Relaxed structures from a DFT study of Si on Ga's site at the Sb core of the 30° Shockley partial in GaSb (F-43m)

They can include metastable forms and reference structures, such as a clean host or a free molecule. Learned potentials proposed many of the starting structures, and made any amorphous part.

The defect in the dipole's cell (Ga287Sb288Si, charge +1), relaxed in r2SCAN:
576
Lattice="23.1983 -21.2788 1.0439 21.9976 21.2788 -0.9209 0 0 17.3492" pbc="T T T"
Sb 13.518 10.181 -0.385
Ga 31.075 11.06 -0.316
Sb 18.613 6.645 -0.192
Sb 26.133 6.623 -0.163
Ga 21.125 7.517 -0.161
Ga 28.628 7.501 -0.223
Sb 21.091 10.17 -0.175
Sb 28.593 10.153 -0.229
Ga 23.598 11.049 -0.172
Ga 16.045 11.054 -0.246
Sb 16.071 13.717 -0.219
Ga 26.096 14.589 -0.168
Sb 23.713 3.085 -0.075
Ga 18.697 3.996 -0.117
Ga 26.207 3.971 -0.104
Sb 23.596 13.705 -0.135
Ga 18.595 14.595 -0.144
Sb 26.122 17.246 -0.091
Sb 18.659 17.253 -0.057
Ga 16.478 0.473 0.04
Ga 21.18 18.154 -0.03
Sb 14.015 -0.464 0.138
Ga 23.833 0.433 0.055
Ga 14.025 -3.162 0.289
Ga 29.066 -3.098 0.266
Sb 31.692 -7.504 0.435
Sb 34.228 -3.879 0.434
Ga 11.609 -6.842 0.496
Ga 34.21 -6.564 0.537
Sb 11.621 -4.222 0.505
Sb 9.077 -7.585 0.637
Ga 6.61 -3.13 0.769
Ga 36.774 -3.038 0.929
Sb 6.682 -0.45 0.912
Ga 4.232 0.48 1.03
Sb 44.597 -0.459 1.178
Ga 42.121 0.447 1.244
Sb 4.567 3.123 1.302
Sb 36.935 -0.392 1.405
Ga 7.117 3.996 1.38
Sb 7.178 6.655 1.478
Ga 37.317 4.053 1.621
Sb 37.354 6.692 1.656
Ga 9.718 7.493 1.692
Sb 34.833 3.217 1.824
Ga 32.362 7.56 1.796
Sb 32.341 10.2 1.824
Ga 12.257 11.098 1.756
Sb 12.368 3.062 1.854
Sb 14.817 6.646 1.871
Sb 29.889 6.633 1.936
Sb 17.315 10.181 1.937
Ga 27.343 11.035 1.949
Sb 10.375 -0.672 2.003
Ga 14.877 3.991 1.966
Ga 29.951 3.977 2.005
Sb 22.378 6.627 2.018
Ga 17.338 7.524 1.962
Ga 24.881 7.505 2.006
Sb 24.845 10.158 1.993
Ga 19.832 11.057 1.991
Sb 19.843 13.714 2.028
Sb 27.331 13.688 1.981
Ga 22.354 14.598 2.045
Sb 32.52 -0.438 2.132
Sb 19.95 3.096 2.076
Sb 27.466 3.086 2.067
Ga 22.454 3.974 2.082
Sb 22.404 17.254 2.132
Ga 24.91 18.153 2.107
Sb 25.132 -0.454 2.214
Ga 20.089 0.447 2.237
Ga 27.625 0.433 2.17
Ga 22.764 -17.264 2.347
Sb 17.592 -0.448 2.285
Ga 12.725 0.461 2.273
Sb 20.262 -18.166 2.38
Sb 22.83 -14.609 2.429
Ga 25.339 -13.723 2.441
Ga 22.829 -6.64 2.441
Sb 22.77 -3.986 2.373
Ga 17.755 -3.101 2.394
Ga 25.274 -3.106 2.376
Ga 17.847 -13.708 2.494
Sb 17.852 -11.058 2.521
Sb 25.366 -11.065 2.473
Ga 20.349 -10.176 2.473
Ga 27.88 -10.185 2.52
Sb 20.328 -7.522 2.458
Sb 27.876 -7.526 2.494
Ga 15.308 -6.656 2.53
Sb 15.268 -3.992 2.48
Sb 30.353 -3.981 2.478
Ga 32.863 -3.055 2.531
Ga 30.392 -6.64 2.577
Ga 10.332 -3.266 2.611
Sb 32.944 -11.104 2.684
Ga 12.849 -10.225 2.658
Sb 12.833 -7.58 2.692
Sb 35.478 -7.502 2.741
Ga 34.81 0.704 2.66
Ga 7.825 -6.717 2.824
Sb 7.839 -4.072 2.883
Ga 38.011 -6.654 2.983
Ga 8.115 0.462 2.991
Sb 38.066 -3.993 3.07
Ga 40.614 -3.127 3.165
Sb 3.063 -0.458 3.206
Ga 0.585 0.456 3.277
Sb 40.89 -0.473 3.397
Ga 38.423 0.392 3.501
Sb 8.432 3.075 3.53
Sb 38.54 3.084 3.732
Ga 36.111 7.557 3.844
Ga 10.992 3.896 3.941
Sb 10.997 6.582 3.9
Ga 33.627 4.168 3.984
Sb 33.59 6.776 3.978
Ga 13.517 7.508 4.013
Sb 13.519 10.185 3.954
Ga 31.093 11.05 4.018
Sb 18.604 6.636 4.147
Ga 28.637 7.514 4.11
Sb 28.599 10.166 4.107
Ga 16.043 11.065 4.093
Sb 16.062 13.73 4.124
Sb 16.158 3.098 4.173
Sb 31.21 3.089 4.157
Ga 18.674 3.983 4.222
Ga 26.209 3.969 4.231
Sb 26.143 6.624 4.171
Ga 21.117 7.513 4.179
Sb 21.09 10.168 4.161
Ga 23.598 11.05 4.166
Sb 23.605 13.707 4.2
Ga 18.586 14.599 4.2
Ga 26.108 14.593 4.169
Sb 26.156 17.253 4.244
Ga 31.277 0.407 4.312
Sb 23.717 3.088 4.26
Sb 18.641 17.256 4.294
Ga 21.16 18.153 4.314
Sb 28.806 -0.458 4.394
Sb 21.383 -0.448 4.395
Ga 23.874 0.437 4.372
Ga 16.296 0.455 4.433
Sb 23.999 -18.16 4.507
Ga 26.518 -17.259 4.523
Ga 21.507 -3.099 4.529
Sb 13.797 -0.471 4.549
Ga 19.021 -17.271 4.569
Sb 19.081 -14.612 4.643
Sb 26.593 -14.603 4.612
Ga 21.58 -13.723 4.606
Sb 21.596 -11.065 4.639
Ga 24.102 -10.181 4.638
Sb 24.086 -7.526 4.62
Ga 19.073 -6.642 4.626
Ga 26.597 -6.65 4.647
Sb 19.015 -3.989 4.562
Sb 26.542 -3.995 4.569
Ga 14.006 -3.122 4.649
Ga 29.051 -3.102 4.61
Ga 29.115 -13.721 4.68
Sb 29.155 -11.058 4.703
Ga 16.601 -10.177 4.698
Sb 16.578 -7.524 4.687
Sb 14.118 -11.087 4.793
Ga 31.682 -10.182 4.825
Sb 31.699 -7.505 4.769
Ga 11.543 -6.654 4.844
Sb 34.247 -3.882 4.768
Ga 34.219 -6.566 4.87
Sb 11.521 -3.98 4.858
Sb 9.071 -7.579 4.975
Ga 6.665 -3.144 5.1
Ga 36.818 -3.082 5.244
Sb 6.918 -0.478 5.204
Ga 34.9 0.698 5.173
Ga 4.416 0.455 5.33
Sb 44.515 -0.457 5.545
Ga 42.035 0.448 5.63
Sb 4.592 3.112 5.629
Sb 37.184 -0.464 5.688
Ga 7.13 3.987 5.693
Sb 7.189 6.649 5.803
Ga 37.345 4.059 5.916
Sb 37.364 6.696 5.989
Ga 9.719 7.506 6.026
Sb 34.876 3.197 6.073
Ga 12.256 11.103 6.094
Sb 12.324 3.031 6.197
Sb 14.802 6.626 6.211
Ga 32.354 7.571 6.181
Sb 32.338 10.208 6.183
Ga 14.848 3.962 6.302
Ga 29.941 3.981 6.304
Sb 29.881 6.636 6.275
Ga 17.325 7.513 6.298
Ga 24.882 7.502 6.338
Sb 17.311 10.172 6.271
Sb 24.843 10.155 6.33
Ga 19.83 11.049 6.327
Ga 27.341 11.03 6.288
Sb 27.325 13.68 6.326
Sb 32.748 -0.381 6.412
Sb 19.952 3.095 6.408
Sb 27.458 3.086 6.407
Ga 22.453 3.974 6.417
Sb 22.38 6.627 6.352
Sb 19.846 13.706 6.36
Ga 22.356 14.595 6.377
Ga 24.916 18.157 6.431
Ga 20.122 0.447 6.542
Sb 22.41 17.252 6.458
Sb 17.641 -0.452 6.564
Sb 25.089 -0.457 6.578
Ga 27.571 0.432 6.551
Sb 20.247 -18.165 6.723
Ga 22.754 -17.263 6.688
Sb 22.763 -3.987 6.714
Ga 17.755 -3.104 6.721
Ga 25.265 -3.108 6.716
Sb 22.825 -14.608 6.768
Ga 17.853 -13.701 6.825
Ga 25.334 -13.715 6.779
Sb 25.368 -11.058 6.809
Ga 20.349 -10.173 6.813
Sb 20.322 -7.52 6.8
Sb 27.886 -7.516 6.83
Ga 22.824 -6.64 6.782
Sb 15.274 -4.007 6.804
Sb 30.378 -3.961 6.809
Ga 12.564 0.428 6.777
Sb 17.85 -11.049 6.86
Ga 27.885 -10.177 6.859
Ga 15.316 -6.663 6.861
Ga 30.408 -6.627 6.91
Ga 32.892 -3.017 6.852
Sb 32.944 -11.096 7.024
Ga 12.847 -10.227 6.959
Sb 12.836 -7.585 6.954
Sb 35.473 -7.499 7.083
Ga 10.301 -3.259 7.135
Ga 7.817 -6.729 7.167
Ga 38.004 -6.648 7.335
Sb 7.815 -4.088 7.255
Sb 38.047 -3.985 7.438
Ga 40.59 -3.115 7.517
Sb 3.105 -0.452 7.472
Ga 7.935 0.482 7.493
Ga 0.629 0.458 7.558
Sb 10.286 -0.666 7.752
Sb 40.77 -0.451 7.793
Ga 38.282 0.482 7.94
Sb 8.388 3.092 7.883
Sb 38.511 3.141 8.083
Sb 10.984 6.587 8.239
Ga 36.109 7.561 8.178
Ga 10.965 3.905 8.269
Ga 33.643 4.005 8.295
Sb 33.626 6.663 8.302
Ga 13.509 7.508 8.347
Sb 13.518 10.184 8.29
Sb 28.592 10.152 8.446
Ga 16.045 11.056 8.428
Ga 31.074 11.06 8.359
Sb 16.173 3.093 8.502
Sb 31.177 3.117 8.483
Sb 18.609 6.642 8.481
Sb 26.131 6.621 8.511
Ga 21.121 7.514 8.514
Ga 28.626 7.5 8.452
Sb 21.089 10.168 8.499
Ga 23.595 11.046 8.503
Sb 16.071 13.719 8.456
Sb 23.592 13.702 8.54
Ga 18.595 14.597 8.531
Ga 26.091 14.585 8.507
Ga 31.405 0.474 8.554
Sb 23.711 3.084 8.599
Ga 18.677 3.99 8.553
Ga 26.205 3.969 8.57
Sb 26.116 17.241 8.585
Sb 18.659 17.254 8.618
Ga 21.181 18.154 8.645
Sb 28.912 -0.449 8.688
Ga 23.826 0.432 8.73
Ga 16.459 0.457 8.739
Sb 24.007 -18.16 8.836
Ga 26.525 -17.26 8.847
Sb 14.017 -0.481 8.847
Sb 21.332 -0.449 8.753
Ga 19.018 -17.267 8.913
Sb 26.597 -14.605 8.94
Ga 21.578 -13.722 8.945
Sb 19 -3.986 8.903
Sb 26.553 -3.986 8.902
Ga 21.495 -3.1 8.87
Ga 29.066 -3.098 8.939
Sb 19.077 -14.608 8.982
Ga 29.122 -13.731 9.009
Sb 21.6 -11.064 8.975
Sb 29.156 -11.066 9.038
Ga 16.589 -10.181 9.04
Ga 24.106 -10.179 8.975
Sb 16.561 -7.525 9.035
Sb 24.094 -7.523 8.955
Ga 19.058 -6.641 8.967
Ga 26.606 -6.642 8.981
Ga 14.03 -3.143 8.982
Sb 14.095 -11.068 9.128
Sb 31.693 -7.506 9.112
Sb 34.228 -3.879 9.109
Ga 31.681 -10.184 9.166
Ga 11.605 -6.834 9.17
Ga 34.211 -6.565 9.212
Sb 11.625 -4.219 9.174
Sb 9.076 -7.586 9.311
Ga 6.602 -3.134 9.44
Ga 36.775 -3.038 9.603
Sb 6.64 -0.455 9.596
Ga 4.205 0.482 9.714
Sb 44.598 -0.458 9.852
Ga 42.122 0.446 9.918
Sb 4.559 3.122 9.977
Ga 7.11 3.995 10.04
Sb 36.937 -0.393 10.079
Sb 7.175 6.652 10.153
Ga 37.318 4.053 10.294
Sb 37.354 6.692 10.33
Ga 9.713 7.492 10.373
Ga 12.256 11.096 10.432
Sb 12.361 3.054 10.503
Sb 34.833 3.217 10.498
Sb 14.814 6.641 10.541
Ga 32.362 7.56 10.471
Sb 32.341 10.199 10.498
Ga 14.869 3.985 10.624
Sb 29.889 6.632 10.61
Ga 17.334 7.522 10.634
Sb 17.313 10.179 10.611
Ga 27.342 11.033 10.623
Sb 10.35 -0.679 10.678
Sb 19.946 3.094 10.744
Sb 27.466 3.086 10.741
Ga 29.951 3.976 10.679
Sb 22.377 6.625 10.692
Ga 24.879 7.503 10.681
Sb 24.843 10.156 10.668
Ga 19.831 11.055 10.665
Sb 19.841 13.712 10.703
Sb 27.329 13.685 10.655
Ga 22.352 14.596 10.72
Sb 32.52 -0.438 10.806
Ga 27.625 0.433 10.843
Ga 22.451 3.973 10.755
Sb 22.401 17.253 10.808
Ga 24.907 18.151 10.782
Sb 25.132 -0.455 10.886
Ga 20.093 0.447 10.926
Ga 12.7 0.452 10.946
Ga 22.763 -17.265 11.021
Sb 22.77 -3.987 11.045
Ga 25.274 -3.106 11.05
Sb 17.597 -0.45 10.971
Sb 20.262 -18.166 11.054
Sb 22.83 -14.61 11.102
Ga 25.339 -13.723 11.114
Sb 25.366 -11.065 11.146
Ga 20.349 -10.177 11.146
Sb 20.328 -7.523 11.129
Ga 22.829 -6.641 11.114
Ga 17.755 -3.103 11.074
Ga 17.847 -13.709 11.167
Sb 17.851 -11.058 11.193
Ga 27.88 -10.184 11.194
Sb 27.876 -7.526 11.168
Ga 15.308 -6.654 11.217
Sb 15.268 -3.991 11.165
Sb 30.353 -3.981 11.152
Ga 32.863 -3.055 11.205
Ga 12.849 -10.23 11.331
Ga 30.392 -6.64 11.251
Ga 10.327 -3.271 11.274
Ga 34.811 0.704 11.333
Sb 32.943 -11.104 11.367
Sb 12.835 -7.587 11.36
Sb 35.478 -7.503 11.417
Ga 7.822 -6.72 11.496
Sb 7.835 -4.076 11.554
Ga 38.011 -6.655 11.658
Sb 38.066 -3.994 11.745
Ga 8.094 0.451 11.654
Ga 40.614 -3.127 11.841
Sb 3.049 -0.459 11.889
Ga 0.575 0.456 11.958
Sb 40.891 -0.473 12.073
Ga 38.424 0.392 12.176
Sb 8.413 3.063 12.197
Sb 38.54 3.084 12.406
Ga 36.112 7.554 12.519
Ga 10.973 3.864 12.581
Sb 10.997 6.56 12.585
Sb 13.517 10.176 12.63
Ga 33.628 4.168 12.659
Sb 33.59 6.775 12.652
Ga 13.515 7.497 12.684
Ga 31.093 11.047 12.693
Sb 16.16 3.1 12.836
Sb 31.211 3.088 12.832
Sb 18.602 6.634 12.819
Sb 26.144 6.624 12.845
Ga 28.638 7.514 12.785
Sb 21.089 10.166 12.836
Sb 28.598 10.165 12.781
Ga 23.597 11.049 12.841
Ga 16.04 11.059 12.768
Sb 16.06 13.726 12.799
Ga 26.108 14.592 12.842
Sb 23.718 3.088 12.933
Ga 18.682 3.981 12.894
Ga 26.21 3.969 12.905
Ga 21.117 7.511 12.853
Sb 23.604 13.706 12.875
Ga 18.585 14.596 12.875
Sb 26.155 17.252 12.919
Ga 23.885 0.438 13.048
Ga 31.278 0.407 12.985
Sb 18.639 17.254 12.97
Ga 21.158 18.152 12.991
Sb 21.398 -0.45 13.071
Sb 28.807 -0.457 13.067
Ga 16.312 0.467 13.125
Sb 23.995 -18.16 13.183
Ga 19.021 -17.272 13.243
Ga 26.515 -17.258 13.198
Sb 19.022 -3.994 13.236
Sb 26.543 -3.995 13.242
Ga 21.514 -3.102 13.205
Sb 19.081 -14.614 13.316
Sb 26.59 -14.602 13.287
Ga 21.58 -13.724 13.28
Sb 21.597 -11.066 13.312
Ga 24.102 -10.182 13.312
Sb 24.087 -7.527 13.293
Ga 19.077 -6.647 13.301
Ga 26.598 -6.65 13.321
Ga 14.001 -3.143 13.344
Ga 29.051 -3.102 13.284
Sb 13.776 -0.469 13.255
Ga 29.111 -13.719 13.352
Sb 29.153 -11.057 13.377
Ga 16.604 -10.185 13.373
Sb 16.583 -7.534 13.363
Sb 31.698 -7.503 13.446
Sb 34.247 -3.881 13.443
Sb 14.119 -11.09 13.467
Ga 31.68 -10.18 13.503
Ga 11.546 -6.677 13.514
Ga 34.219 -6.566 13.545
Sb 11.521 -4.004 13.511
Sb 9.069 -7.582 13.647
Ga 6.665 -3.146 13.77
Ga 34.9 0.698 13.847
Ga 36.817 -3.082 13.919
Sb 6.914 -0.478 13.872
Ga 4.411 0.455 14.008
Sb 44.511 -0.459 14.226
Ga 42.032 0.449 14.307
Sb 4.59 3.112 14.305
Sb 37.184 -0.464 14.362
Ga 7.126 3.992 14.36
Sb 7.185 6.653 14.476
Ga 37.345 4.058 14.591
Sb 34.876 3.196 14.748
Sb 37.364 6.695 14.664
Ga 9.718 7.5 14.703
Ga 12.256 11.1 14.768
Sb 12.341 2.983 14.893
Sb 14.791 6.608 14.887
Sb 29.882 6.636 14.949
Ga 32.355 7.57 14.855
Sb 17.306 10.162 14.945
Sb 32.339 10.206 14.858
Ga 14.885 3.94 14.987
Ga 29.941 3.981 14.978
Sb 22.383 6.629 15.027
Ga 17.321 7.5 14.973
Ga 24.885 7.505 15.013
Sb 24.846 10.159 15.004
Ga 19.827 11.043 15.001
Ga 27.345 11.035 14.963
Sb 19.844 13.702 15.035
Sb 27.331 13.687 15
Sb 32.748 -0.38 15.087
Sb 19.958 3.097 15.081
Sb 27.459 3.086 15.082
Ga 22.46 3.976 15.091
Ga 22.355 14.592 15.052
Sb 22.41 17.25 15.133
Ga 24.916 18.156 15.105
Sb 17.661 -0.458 15.235
Ga 20.141 0.449 15.215
Ga 27.576 0.433 15.226
Sb 25.097 -0.458 15.254
Sb 20.246 -18.165 15.398
Ga 22.753 -17.263 15.364
Sb 22.824 -14.607 15.443
Sb 22.768 -3.989 15.389
Ga 17.768 -3.113 15.396
Ga 25.27 -3.108 15.391
Ga 17.854 -13.706 15.5
Ga 25.333 -13.714 15.455
Sb 17.853 -11.056 15.535
Sb 25.366 -11.058 15.485
Ga 20.351 -10.176 15.488
Ga 27.883 -10.176 15.534
Sb 20.327 -7.523 15.475
Sb 27.886 -7.516 15.505
Ga 15.322 -6.68 15.537
Ga 22.828 -6.643 15.457
Sb 15.288 -4.022 15.48
Sb 30.377 -3.959 15.484
Ga 32.892 -3.016 15.527
Si 12.568 0.404 15.456
Ga 12.85 -10.234 15.634
Sb 12.839 -7.592 15.629
Ga 30.406 -6.624 15.585
Sb 32.944 -11.1 15.699
Sb 35.472 -7.501 15.758
Ga 7.826 -6.721 15.841
Ga 10.328 -3.289 15.786
Sb 7.823 -4.074 15.929
Ga 38.003 -6.65 16.009
Sb 38.045 -3.986 16.113
Sb 3.107 -0.453 16.149
Ga 7.944 0.514 16.139
Ga 40.589 -3.115 16.192
Ga 0.63 0.458 16.236
Sb 10.312 -0.672 16.396
Sb 40.767 -0.452 16.47
Ga 38.28 0.482 16.616
Sb 8.393 3.112 16.556
Sb 38.511 3.141 16.758
Sb 10.992 6.571 16.907
Ga 36.109 7.56 16.854
Ga 10.976 3.882 16.976
Ga 33.643 4.004 16.97
Sb 33.626 6.662 16.977
Ga 13.512 7.505 17.026
Ga 31.406 0.475 17.23
Sb 16.191 3.104 17.193
Sb 31.177 3.118 17.158
Sb 21.342 -0.45 17.426
Sb 28.913 -0.448 17.365
Sb 24.008 -18.16 17.512
Ga 26.527 -17.26 17.525
Ga 21.501 -3.102 17.544
Ga 19.017 -17.267 17.589
Sb 26.596 -14.604 17.616
Ga 21.577 -13.722 17.621
Sb 24.095 -7.523 17.631
Ga 19.063 -6.645 17.641
Sb 19.007 -3.989 17.579
Sb 26.555 -3.986 17.578
Sb 19.077 -14.609 17.658
Ga 29.12 -13.731 17.685
Sb 21.601 -11.065 17.652
Sb 29.155 -11.065 17.713
Ga 16.592 -10.189 17.714
Ga 24.106 -10.179 17.651
Sb 16.568 -7.535 17.708
Ga 26.606 -6.642 17.657
Sb 14.096 -11.069 17.806
Ga 31.68 -10.182 17.839
